First-principles data

At the DFT (LDA) level, an atomically thin sheet of NbSnS4 in P2/m (2 layers) shows a density of states within about 0.2 eV of the Fermi energy of 0.428 states/eV per atom.
At the DFT-PBEsol level, the (010) Y2AlSnSi2 surface in C2/m (8.3 Å film) shows a density of states within about 0.2 eV of the Fermi energy of 0.441 states/eV per atom.
At the DFT-PBEsol level, SrPd2BiP in I4mm shows a density of states within about 0.2 eV of the Fermi energy of 0.427 states/eV per atom.
According to DFT-PBEsol, the (10-10) surface of MnNbC2 in P63/mmc (4.9 Å film) (remark: doubtful) has a density of states within about 0.2 eV of the Fermi energy of 0.683 states/eV per atom.
According to revPBE, the (111) LaIn3 surface in Pm-3m (8.1 Å film) has a density of states within about 0.2 eV of the Fermi energy of 0.856 states/eV per atom.
At the DFT-PBE level, the (100) ordered CrP0.5As0.5 surface in Pmn21 (6.2 Å film) (remark: doubtful) shows a density of states within about 0.2 eV of the Fermi energy of 1.140 states/eV per atom.
According to rev-vdW-DF2, Ta2Se in P4/nmm has a density of states within about 0.2 eV of the Fermi energy of 0.644 states/eV per atom.
At the DFT-PBEsol level, the (110) TiSiGe surface in F222 (6.3 Å film) shows a density of states within about 0.2 eV of the Fermi energy of 0.505 states/eV per atom.